Computed values

1. GaAs (gallium monoarsenide), Se_As-H_i complex, charge +1, spin 1/2, about C3v symmetry, nucleus: As with 4 Ga at 2.44 to 2.45 Å, 8.56 Å from the atom with the most spin, mean of 3 alike: r2SCAN on HSE06 geometries (remark: this charge is never the stable one; the isotropic part lacks core polarization; in a test radical the isotropic part was over 25% off the all-electron value) isotropic ⁷⁵As hyperfine coupling a 22.7 MHz, axial ⁷⁵As hyperfine coupling b (A∥ = a + 2b) 4.51 MHz
2. Si on C's site near the interface of nitrided SiO2 on the polar faces of 4H-SiC, 6.4 Å into the 4H-SiC from interface 1, the Si face, (0001), of 4H-SiC against nitrided SiO2, at a site bonded to 4 Si: r2SCAN (remark: one site in one model; the same calculation in HSE06 missed its lab check) effective correlation energy U (charge +2) 0.26 eV, effective correlation energy U (charge +1) 0.43 eV
3. zinc-blende BN, zinc at the boron position, charge 0, spin 1/2, about C3v symmetry, nucleus: N with 3 B at 1.53 Å and 1 Zn at 1.86 Å, with the most spin: HSE06 isotropic ¹⁴N hyperfine coupling a 17.6 MHz, axial ¹⁴N hyperfine coupling b (A∥ = a + 2b) 23.0 MHz, quadrupole coupling eQVzz/h of ¹⁴N 2.07 MHz, field-gradient asymmetry η 0.00, net spin on the atom (in its Voronoi cell) 0.397 electrons, net s spin on the atom (in its PAW sphere) 0.012 electrons
4. one additional Ir atom in an sp²-bonded amorphous BN network, mean over cells' lowest sites: HSE06 on r2SCAN geometries (remark: not checked against measurements; the glass is a bond-switching model; the guest binds to a flaw of the glass in some cells; an electronic state is unsure) transition level above valence band (+2/+1) 0.65 eV
5. the aqueous cleavage of the Si-N bond of Si(OH)2F-NHSiH3 (a cluster model of silicon nitride) by HF with H3O⁺, 3 further explicit waters, etchant at 1 mol/L, its parts already together, associative path: ωB97M-V/C-PCM//B3LYP-D4 (remark: this method missed its lab check) Gibbs energy of the reactant complex relative to the separated reactants (25 °C) 19.0 kJ/mol
6. quartz (silicon(IV) oxide) in P3_221, C_Si-Li_i complex, in its lowest form at each charge: HSE06 (remark: not checked against measurements) change in formation energy at a hydrostatic volume change of -1.5% (charge +1, Fermi level at the valence band top) -98 meV, change in formation energy at a hydrostatic volume change of +1.5% (charge +1, Fermi level at the valence band top) 103 meV, change in formation energy at -2% biaxial strain in the (001) plane (charge +1, Fermi level at the valence band top) -216 meV, change in formation energy at +2% biaxial strain in the (001) plane (charge +1, Fermi level at the valence band top) 246 meV, change in formation energy at -1% strain under uniaxial stress along [100] in the most favourable orientation (charge +1, Fermi level at the valence band top) -65 meV, change in formation energy at +1% strain under uniaxial stress along [100] in the most favourable orientation (charge +1, Fermi level at the valence band top) 41 meV
7. H at an interstitial site in amorphous In-W oxide (In:W = 14:1 at. ratio), charge -1, with H bonded to In at 1.77 Å, In at 1.99 Å, and 2.54 Å from the nearest O: r2SCAN (remark: a learned potential made the glass; this method's wavenumbers just missed their lab check) highest harmonic wavenumber of H 1741 cm-1, Bader charge of H -0.43 e
8. Al(CH3)2ClI/D0_23-ZrAl3(110) (Al-terminated): rev-vdW-DF2 shortest bond from adsorbate Cl to surface Al 2.41 Å, shortest bond from adsorbate I to surface Al 2.79 Å, Al-C bond length within the adsorbate 1.95 Å, Al-Cl bond length within the adsorbate 2.31 Å, Al-I bond length within the adsorbate 2.73 Å